Hf2ZrNiSi4 (space group #25) by PET-OMat-S (machine-learned potential) (remark: without LO-TO splitting) → highest optical phonon frequency at Γ 385 cm^-1
URhGa5 (space group #123), +1.6% uniaxial strain along [100] by MACE-MPA-0 (machine-learned potential) (remark: without LO-TO splitting) → highest optical phonon frequency at Γ 244 cm^-1
HfFeRhAl (space group #216) by DFT (PBEsol) (remark: without LO-TO splitting) → highest optical phonon frequency at Γ 298 cm^-1
LuCuO3 (space group R-3c) by SevenNet-l3i5 (machine-learned potential) (remark: without LO-TO splitting) → highest optical phonon frequency at Γ 574 cm^-1
MnPtBi2O8 (space group Cmmm) by PET-OMat-S (machine-learned potential) (remark: without LO-TO splitting) → highest optical phonon frequency at Γ 635 cm^-1
Rh6PtCu (space group #12) by DFT (PBEsol) (remark: without LO-TO splitting) → highest optical phonon frequency at Γ 247 cm^-1
La4GeAsTe2 (space group #10) by PET-MAD-S 1.6 (machine-learned potential) (remark: without LO-TO splitting) → highest optical phonon frequency at Γ 149 cm^-1
AuSnBi (space group #166) by rVV10 (remark: without LO-TO splitting) → highest optical phonon frequency at Γ 119 cm^-1
Hf8W (space group #139) by DFT (PBEsol) (remark: without LO-TO splitting) → highest optical phonon frequency at Γ 143 cm^-1
Y2Bi4O9 (space group #12) by MACE-MPA-0 (machine-learned potential) (remark: without LO-TO splitting) → highest optical phonon frequency at Γ 566 cm^-1
CoPdSn6 (space group #148) by SevenNet-0 (machine-learned potential) (remark: without LO-TO splitting) → highest optical phonon frequency at Γ 196 cm^-1
Zr3ScPt4Pd8 (space group I4/mmm) by PET-OMat-S (machine-learned potential) (remark: without LO-TO splitting) → highest optical phonon frequency at Γ 206 cm^-1
BaCe2O4 (space group #63) by MACE-MPA-0 (machine-learned potential) (remark: without LO-TO splitting) → highest optical phonon frequency at Γ 386 cm^-1
VRuCoNi (space group #47) by DFT (PBEsol) (remark: without LO-TO splitting) → highest optical phonon frequency at Γ 274 cm^-1
LaPdZn2Si (space group #44) by PET-OMAD-S (machine-learned potential) (remark: doubtful: it relaxed to a cell whose proportions differ from the given one's by over 8%; without LO-TO splitting) → highest optical phonon frequency at Γ 300 cm^-1
CrRh2 (space group I4/mmm) by DFT (PBEsol) (remark: without LO-TO splitting) → highest optical phonon frequency at Γ 288 cm^-1
Pb3Se4 (space group C2/m) by PET-OMAD-S (machine-learned potential) (remark: without LO-TO splitting) → highest optical phonon frequency at Γ 147 cm^-1
FeNi6Cu (space group #123) by PET-OMat-S (machine-learned potential) (remark: without LO-TO splitting) → highest optical phonon frequency at Γ 287 cm^-1
CoNi5Al2 (space group #139) by DFT (PBEsol) (remark: without LO-TO splitting) → highest optical phonon frequency at Γ 365 cm^-1
FePd3 (space group #139) by EAM (force field) (remark: without LO-TO splitting) → highest optical phonon frequency at Γ 228 cm^-1
Re4Fe7RhSi4 (space group #215) by r2SCAN meta-GGA (remark: without LO-TO splitting) → highest optical phonon frequency at Γ 337 cm^-1
PbMn2S6 (space group #162) by DFT (PBEsol) (remark: not the ground state; without LO-TO splitting) → highest optical phonon frequency at Γ 343 cm^-1
Ni2Fe3Co2 (space group Imm2) by MACE-MPA-0 (machine-learned potential) (remark: without LO-TO splitting) → highest optical phonon frequency at Γ 234 cm^-1
Ta4Pd (space group #69) by EAM (force field) (remark: doubtful: it relaxed to a cell whose proportions differ from the given one's by over 8%; without LO-TO splitting) → highest optical phonon frequency at Γ 166 cm^-1